Simulation summary

When GaIn2BP4 in No. 6 is calculated with HSE, the cell volume per atom is 20.2 Å3/atom.
We ran r2SCAN+D4 on Mg2Te3O in No. 4 and found that its average electronic part of the relative permittivity is 7.778 and its static refractive index n(0) averaged over directions is 2.789.
We ran DFT-LDA on Pt5Cd intermetallic in No. 123 and found that its calculated bandgap is 0.00 eV.
When MgZrCd intermetallic in No. 129 is calculated with r²SCAN, the cell volume per atom is 21.7 Å3/atom.
We ran GGA-PBEsol on PtNiGeSi in No. 26 and found that its cell volume per atom is 14.0 Å3/atom.
When rock salt calcium telluride in No. 225 (at 1.5 GPa) is calculated with TASK, the calculated Eg (direct) is 3.825 eV.
When NbPt intermetallic in No. 123 (on the lattice of NbRh) is calculated with GGA-PBEsol (remark: without LO-TO splitting), the highest Γ-point phonon frequency is 223 1/cm.
When zirconium hafnium niobium nitride (ZrHfNbN3) in No. 156 (-1.5% biaxial strain in the (0001) plane) is calculated with HSE (remark: without LO-TO splitting), the highest Γ-point phonon frequency is 564 1/cm.